Simulation summary

When Ca2PdAu [P21/m] is calculated with HSE, the calculated bandgap energy is 0.00 eV.
We ran HSE on the (110) surface of cubic TaNbMoMn [F-43m, no. 216] (8.8 Å thin film) and found that its vacuum work function is 4.57 eV.